Within HSE06, Nb on Mo's site in 2H-MoSe2 (P63/mmc) (remark: may be too deep; less sure for a partly filled d or f shell; this method missed its lab check) is found to have a charge-state transition level (0/-1) referenced to the VBM of 0.17 eV and a charge-state transition level (0/-1) under the CBM of 1.24 eV. the gas-phase ion-pair formation e⁻ + BCl3(thf) → BCl2(thf)⁺ + Cl⁻ + e⁻ (thf: tetrahydrofuran) was studied in PBE0-D3(BJ)//ωB97X-D3(BJ) (remark: not checked against measurements), where its thermodynamic threshold energy at 0 K equals 6.30 eV. Within harmonic transition-state theory on rev-vdW-DF2, the reaction Ni(Me-amd)2* → Ni(CH3NC(CH3)NCH2)(Me-amd)* + H* on Ni/Si-terminated NiSi(111) (Me-amd: N,N'-dimethylacetamidinate) (remark: this method missed its lab check on barriers) is found to have a 200 °C forward rate constant, log10(k/s⁻¹) of -1.2, a 300 °C forward rate constant, log10(k/s⁻¹) of 1.2, a 400 °C forward rate constant, log10(k/s⁻¹) of 2.8, a base-10 logarithm of the per-site reverse rate constant in s⁻¹ at 300 °C and unit coverages of -8.9 and a log10 of the reactive sticking coefficient at 300 °C of 0.0. Within DD-PBE0 on HSE06 geometries, La on Hf's site in monoclinic HfO2 (P21/c) (charge +2, spin 3/2, about C1 symmetry, nucleus: O with 2 Hf at 2.05 to 2.22 Å, 1 O at 2.31 Å and 1 La at 2.35 Å, 5.96 Å from the atom with the most spin, mean of 2 alike) (remark: a lower, rearranged state exists) is found to have a ¹⁷O isotropic hyperfine coupling constant of -19.0 MHz, an anisotropic ¹⁷O hyperfine coupling constant b (A∥ = a + 2b) of -26.8 MHz, an electric quadrupole interaction constant eQV_zz/h of O-17 of -8.55 MHz and a spin density integrated over the atom's Voronoi cell of 0.500 electrons. The reaction O-H* + MoO2Cl2 → O-MoO2Cl* + HCl at a full inhibitor layer of trimethoxy(propyl)silane (bound by Si(nPr)(OMe)3 + H* → SiC5H13O2* + CH4O; 1.6 per nm²), less one molecule per cell, on a-Ta2O5 with an OH site density of 4.7 sites/nm² (1.27 nm² cell, gas at 10 Pa) was studied in transition-state theory on r2SCAN+rVV10 (remark: not checked against measurements; an unconfirmed saddle; one patch of a glass that a learned potential made; the slab has a lower form; with estimated vibrations), where its Arrhenius Ea of the reaction from the adsorbed state at 400 °C equals 0.61 eV, its log10(A / s⁻¹) for the reaction from the adsorbed state at 400 °C equals 13.2, its log10 of the forward rate constant from the adsorbed state (s⁻¹) at 400 °C equals 8.7 and its base-10 logarithm of the reactive sticking coefficient, 400 °C equals -0.9. Within rev-vdW-DF2//r2SCAN+rVV10, the ligand transfer F* + CCl4 → Cl* + CFCl3, which hands Cl to a top Zn atom (originally bonded to 4 F and 1 O) on fluorinated wurtzite ZnO (10-10) surface with an F coverage of 11.9 nm⁻² (1.34 nm² cell) (remark: r2SCAN+rVV10 missed its lab check on barriers; a higher saddle may lie on the way; the surface is metastable, as it has a lower form) is found to have an activation barrier relative to the adsorbed state of 0.58 eV, a relative energy of the transition state, with the separated reactants as zero of 0.23 eV and an Ea,reverse relative to an intermediate of 0.52 eV. Within r2SCAN, an In atom (with a share of the trapped electrons; neighbours O at 2.06, 2.06 and 2.09 Å; nearest metal In at 3.23 Å; 2.96 Å from the defect) at interstitial H (charge -1; as a hydroxyl; nearest metals In at 2.6 Å, In at 2.6 Å, In at 2.8 Å, In at 2.9 Å and In at 3.0 Å) in non-crystalline In2O3 (remark: not checked against measurements; a learned potential made the glass; it may ionize in a larger cell; metals trap two of the electrons, and in HSE06 such forms are almost never as stable as charge +1; includes a lasting rearrangement of the glass; without the cell's charged background, about 0.2 eV higher per unit of positive charge; with the core hole its sign may differ) is found to have an In 1s XPS binding energy shift (initial-state approximation) referenced to the mean of all In sites in the defect-free film of 0.66 eV and an In 1s binding energy shift in the initial-state approximation, relative to the same atom without the defect of 0.44 eV. SiHCl3 adsorbed on methylated amorphous SiO2 (a model of SiOCH), with 2.8 Si-CH3 and 1.4 OH per nm² (1.45 nm² cell) was studied in transition-state theory on HSE06-D3(BJ)//r2SCAN+rVV10 (remark: not checked against measurements; one patch of a glass that a learned potential made; the slab may have a lower form), where its activation energy for molecular desorption from the Arrhenius equation at 250 °C equals 0.52 eV, its log10 of the molecular desorption rate constant in s⁻¹ at 150 °C equals 9.7, its log10 of the molecular desorption rate constant in s⁻¹ at 250 °C equals 10.9, its log10 of the molecular desorption rate constant in s⁻¹ at 350 °C equals 11.7 and its log10 of the molecular desorption rate constant in s⁻¹ at 450 °C equals 12.3. Within LAK on r2SCAN geometries, an O atom (bonded to 1 In, 1 Ga and 2 Zn; 3.81 Å from the defect) at interstitial H (charge +1; as a hydroxyl; nearest metals Zn at 2.2 Å, In at 2.6 Å, Ga at 2.7 Å, In at 2.8 Å and Ga at 2.9 Å) in non-crystalline InGaZnO4 (remark: such values missed their lab check; a learned potential made the glass) is found to have a ¹⁷O quadrupole coupling constant (C_Q) of 1.85 MHz. An O atom (of a hydroxyl; neighbours Ga at 2.00 Å (which has 6 O), Ga at 2.00 Å (5 O), Ga at 2.32 Å (5 O); H at 1.006 Å; 1.01 Å from the defect) at interstitial H (charge +1; as a hydroxyl; nearest metals Ga at 2.4 Å, Ga at 2.5 Å, Ga at 2.6 Å, Ga at 2.6 Å and Ga at 2.7 Å) in non-crystalline Ga2O3 (1 eV broadening, energy scale calibrated to ZnO's measured peak) was studied in r2SCAN with a full core hole (remark: not checked against measurements; a learned potential made the glass), where its cross section at the 1st of 2 maxima in the O K-edge NEXAFS spectrum equals 0.86 Mb and its absolute height of the 2nd of 2 peaks in the oxygen K-edge absorption spectrum equals 1.27 Mb. Within ωB97M-V//ωB97X-D3(BJ), the gas-phase dissociative electron attachment e⁻ + RuCp(SiH3)(CO) → Ru(SiH3)(CO) + Cp⁻ (remark: not checked against measurements) is found to have a thermodynamic threshold energy at 0 K of 2.52 eV. Within r2SCAN+rVV10, a C atom (bonded to O and Mo; one of 6 alike) of intact adsorbed Mo(CO)6 on hydroxylated m-ZrO2(-111) at a bridging OH coverage of 4.5 nm⁻² (coverage 0.75 per nm²) is found to have a C–O bond length of 1.14 Å, a C–Mo bond length of 2.06 Å and a height z (z = 0 at the top heavy atom of the adsorbate-free surface) of 2.5 Å. Within ωB97X-D3(BJ), gaseous GeF3Cl⁻ (doublet, anion of: chlorotrifluorogermane) is found to have a zero-point energy correction of 0.187 eV, a lowest harmonic vibrational wavenumber of 102 cm⁻¹ and a harmonic wavenumber of the highest-frequency mode of 641 cm⁻¹. tetragonal (P42/nmc) Hf0.5Zr0.5O2 with Sc on 3.12% of the cation sites and P on 3.12% of the cation sites (stress-free, one quasi-random Hf15Zr15ScPO64 cell) was studied in r2SCAN+rVV10 (remark: not checked against measurements), where its average ion-clamped dielectric constant ε∞ equals 4.86. The reaction Mo(CO)6 → Mo(CO)5* + CO at a full inhibitor layer of butylamine (bound by BuNH2 + OH* → C4H10N* + H2O; 3.6 per nm²), less one molecule per cell, on a-Al2O3 with an OH site density of 7.2 sites/nm² (1.11 nm² cell) was studied in rev-vdW-DF2//r2SCAN+rVV10 (remark: not checked against measurements; one patch of a glass that a learned potential made; the slab has a lower form), where its reaction energy from the separated reactants to the adsorbed products equals 0.62 eV. gaseous NbOCl2⁻ (triplet, anion of: dichlorooxoniobium) was studied in ωB97X-D3(BJ) (remark: a ground state's spin is unsure), where its harm. freq. (mode 1/6, ascending) equals 88 cm⁻¹, its harm. freq. (mode 2/6, ascending) equals 105 cm⁻¹, its harm. freq. (mode 3/6, ascending) equals 168 cm⁻¹, its harm. freq. (mode 4/6, ascending) equals 308 cm⁻¹, its harm. freq. (mode 5/6, ascending) equals 350 cm⁻¹ and its harm. freq. (mode 6/6, ascending) equals 983 cm⁻¹. Within r2SCAN+rVV10 on rev-vdW-DF2 geometries, an ordered monolayer of C6H6O (R-OH → RO* + ½ H2, R = phenyl) on pristine Cu(111) (4.55 molecules per nm², 2 per cell) (remark: not checked against measurements) is found to have a reaction energy per molecule relative to the uncoated surface and gas-phase molecules (negative = favorable) of -0.75 eV and a work function of the unfunctionalized surface of 4.96 eV. wurtzite AlN with Ca on 4.17% of the cation sites and O on 4.17% of the anion sites (stress-free, one quasi-random Al46Ca2N46O2 cell, single domain) was studied in r2SCAN+rVV10 (remark: this method missed its lab check), where its piezoelectric modulus d33 equals 6.2 pm/V, its piezoelectric modulus d31 equals -2.5 pm/V, its piezoelectric modulus d15 equals -3.0 pm/V and its d33,f of a substrate-clamped film along the c axis equals 4.60 pm/V. Within r2SCAN, Mo substituting for Ti in amorphous Ti42Si8N50 (mean over sites) (remark: a learned potential made the glass) is found to have a q_Bader(Mo) of 1.20 e, a Bader volume of Mo of 13.9 Å³, an on-site magnetic moment of Mo of 0.0 Bohr magnetons and a dNN of Mo of 2.04 Å. An O atom (neighbours In at 2.16 Å (which has 5 O), In at 2.16 Å (5 O), Ga at 2.17 Å (5 O), In at 2.24 Å (6 O)) in amorphous 3:1:2 indium-gallium-zinc oxide (defect-free, quenched sample 4, 1 eV broadening, energy scale calibrated to ZnO's measured peak) was studied in r2SCAN with a full core hole (remark: such values missed their lab check; a learned potential made the glass), where its oxygen K-edge photoabsorption onset (defined by σ reaching 0.25 Mb) equals 530.99 eV, its centre of gravity of the oxygen K-edge X-ray absorption spectrum over 528–548 eV equals 538.53 eV, its location of the 1st of 3 maxima in the O K-edge absorption cross-section equals 532.9 eV, its O K-edge XAS peak position (peak 2 of 3) equals 535.9 eV and its O K-edge photoabsorption peak location (no. 3 of 3) equals 539.3 eV. Within optB88-vdW//rev-vdW-DF2, BH2N(C(CH3)(NCH3))(CH3)* on Ir(111) (remark: the same calculation in rev-vdW-DF2 missed its lab check on binding energies; a bond is so stretched that an adsorbate may be little more than its pieces; some starts fell apart, so it may be short-lived) is found to have a Gibbs adsorption energy within the harmonic approximation at 200 °C and 10 Pa of -1.13 eV, a Gibbs adsorption energy within the harmonic approximation at 300 °C and 10 Pa of -0.79 eV and a Gibbs adsorption energy within the harmonic approximation at 400 °C and 10 Pa of -0.45 eV. Within rev-vdW-DF2, an antiparallel bilayer of WSi2N4 on MoSi2N4 midway between AbBcBbA BaAcAaB and AbBcBbA CbBaBbC stacking (sites lettered from the bottom, anions in capitals, strained to a common lattice) (remark: not checked against measurements) is found to have a potential step ΔV (upper minus lower vacuum) of 1.1 mV. wurtzite GaN with La on 8.33% of the cation sites ((0001) film at -1% biaxial strain, one quasi-random Ga44La4N48 cell) was studied in HSE06 on r2SCAN+rVV10 geometries (remark: this method missed its lab check), where its computed Eg (counting any defect levels) equals 2.8 eV. the H-loss channel forming SiFClBr⁻ in DEA to gaseous SiHFClBr was studied in PBE0-D3(BJ)//ωB97X-D3(BJ) (remark: not checked against measurements), where its thermodynamic threshold energy at 0 K equals 0.97 eV. Within LAK on r2SCAN geometries, an O atom (bonded to 1 Ga and 3 Zn; 3.65 Å from the defect) at an O vacancy holding one H (charge +1; as H on metal; the missing O was bonded to 4 Zn; nearest metals Zn at 1.8 Å, Zn at 2.0 Å, Zn at 2.5 Å, Zn at 3.0 Å and Ga at 3.0 Å) in amorphous Ga-Zn oxide (Ga:Zn = 1:2) (remark: such values missed their lab check; a learned potential made the glass) is found to have a ¹⁷O quadrupole coupling constant (C_Q) of -3.72 MHz. the gas-phase dissociation AlMe2(OCH2CF3)⁻ → AlMe2 + OCH2CF3⁻ was studied in ωB97M-V//ωB97X-D3(BJ) (remark: not checked against measurements), where its dissociation energy (T = 0 K) equals 2.89 eV. Within HSE06 ΔSCF, an N atom (bonded to 1 H at 1.00 Å and 3 Ga at 1.95 Å; bonded to the added H; 6.4 Å into the GaN from the interface at the N face (000-1) of GaN) at interstitial H (charge +1; 5.4 Å into the GaN from the interface at the N face (000-1) of GaN) in a stack of epitaxial Al0.25Ga0.75N on GaN(0001) with no misfit strain relaxation (remark: atoms' shifts narrowly missed their lab check; one small model of the interface; the alloy is an ordered stand-in) is found to have a ΔEB(N 1s) with respect to the mean EB inside the GaN without the defect of 1.26 eV. Within LAK + Boltzmann transport with a constant relaxation time, B2 PdMg (r2SCAN structure) (remark: the same calculation in r2SCAN missed its lab check on Hall coefficients for a constant mean free path; the lattice has imaginary phonons at 295 K in one or more functionals) is found to have an ordinary RH at 295 K (low-field limit, negative if electron-like) of -0.060 ×10⁻¹⁰ m³/C. Within HSE06, a defect of charge +2 consisting of holes self-trapped as a peroxide in an amorphous oxide of indium, gallium and zinc in the atomic ratio 4:1:1 (on atoms within a few Å of an O site at the top of the valence band, originally bonded to Zn at 1.91 Å, Zn at 1.91 Å, In at 2.12 Å, Fermi level at the conduction band minimum, against the perfect film) (remark: a learned potential made the glass; not checked against measurements, and a related check on crystals missed; one site in one model) is found to have a formation energy in charge state +2 of 2.52 eV. Within r2SCAN with HSE06 band edges, substitutional Bi in diamond (C) (remark: this method missed its lab check) is found to have a highest stable charge state of 1 e and a lowest thermodynamically stable charge state of -1 e. Within ωB97M-V/SMD//B3LYP-D4, TS3 (Ga(OH)2(H2O)-PH2 + HCl, Ga–P cleavage path, GaP cluster model, aq.) (3 further explicit waters, etchant at 1 mol/L, its parts already together, a path on which the metal first binds the new group; at this point: Ga-P breaks) is found to have a Wiberg bond order (WBO) of the gallium–phosphorus bond to the leaving group of 0.23, a net atomic charge of the gallium centre from intrinsic atomic orbitals of 1.14 e and a net atomic charge of the leaving P from IAO population analysis of 0.14 e. Interstitial Ru in wurtzite AlN (P6_3mc) (with the pure elements as reservoirs) was studied in rev-vdW-DF2 with HSE06 band edges (remark: a lower state may be missing; an unsure finite-size correction; not checked against measurements), where its defect formation enthalpy with the Fermi energy at midgap equals 7.98 eV and its q minimizing the formation energy E_f(q) at EF = Eg/2 above the VBM equals 2 e.